Computed values

Compound	Symmetry	System	Method	Remark	Result
MoF6 on the bare GaN(10-10) surface	-	molecularly adsorbed at 1.01 per nm²	r2SCAN+rVV10	-	minimum F-Ga distance between adsorbate F and surface Ga 1.95 angstrom; minimum Mo-N distance between adsorbate Mo and surface N 1.88 angstrom; maximum adsorption-induced Mo–F bond length change 0.287 angstrom
rhombohedral aluminium fluoride	-	Se at the F position	DD-RSH-CAM	the carriers may be the host's own; a charge may not be stable; this method missed its lab check	highest thermodynamically stable charge state 5 e
Ti substituting for Si at the coincidence interface of Si-terminated CoSi2(111) with Ru(0001)	-	one solute atom per 0.86 nm², matched at 7:13 surface cells, rotated by 5.2°, Ru strained by 2% and 2%	GGA-PBEsol	not checked against measurements; an idealized interface, with no sites tried inside the Ru	minimum segregation energy over all sites, relative to a substitutional site in bulk CoSi2 (negative if bound) -0.50 eV
bare W(110)	-	N atom (bonded to H, C and N, and to W of the surface) of intact adsorbed benzotriazole, coverage 0.88 per nm²	RPBE ΔSCF on r2SCAN+rVV10 geometries	not checked against measurements	core-level N 1s binding-energy shift (relative to N bonded to H, C and N in gaseous benzotriazole, after adding the adsorbate-free surface's work function) -1.56 eV
wurtzite BeO containing 50 at.% zinc relative to total cations	-	unstressed, disorder represented by a single Be24Zn24O48 quasirandom cell	r2SCAN+rVV10	-	mean bond distance of Be to its bonded neighbours 1.670 angstrom
InGaZnO4	P2/m	N on O's site next to N on O's site, Ga and Zn ordered in rows, charge +1, spin 1/2, on the O site with 2 Ga and 2 Zn at a mean 1.99 Å and the O site with 2 Ga and 2 Zn at a mean 1.99 Å, about C2h symmetry, nucleus: O with 2 Ga at 1.87 to 1.93 Å and 2 Zn at 1.98 to 2.25 Å, 2.83 Å from the atom with the most spin, mean of 4 alike	PBEsol on HSE06 geometries	-	isotropic ¹⁷O hyperfine constant A_iso 1.63 MHz; axial component of the ¹⁷O hyperfine tensor, (A∥ − A_iso)/2 -2.06 MHz; ¹⁷O C_Q -4.00 MHz; ∫(ρ↑ − ρ↓) dV over the atom's Voronoi cell 0.011 electrons
free-standing 1T-HfS2 monolayer with Zn at the Hf site	-	-	rev-vdW-DF2	a carrier spreads over the cell; one charge is never the lowest in HSE06 (negative U); such values missed their lab check	trap level E_t − E_v (0/-1) 0.59 eV; trap depth E_c − E_t (0/-1) 0.63 eV; CTL (0/-1) w.r.t. vacuum -5.93 eV; trap level E_t − E_v (-1/-2) 0.60 eV; trap depth E_c − E_t (-1/-2) 0.62 eV; CTL (-1/-2) w.r.t. vacuum -5.92 eV
reaction Ni(EtCp)2* → Ni(EtCp)* + (EtCp)* on Al-terminated NiAl(100)	-	-	rev-vdW-DF2	this method missed its lab check; DFT didn't follow the whole path	barrier height from the adsorbed reactant to the transition state 0.37 eV; TS energy vs. gas-phase reactant -1.97 eV